Simulation summary

With HSE, we obtain for $\mathrm{Co_{Ni}}$ in gaspéite (nickel(II) carbonate) (1 in 8) a calculated widest gap near the Fermi level of 4.714 eV, a calculated gap between filled and empty levels of 4.714 eV, a net spin moment of the cell of 1 μB and a largest spin moment on one atom of 2.742 μB.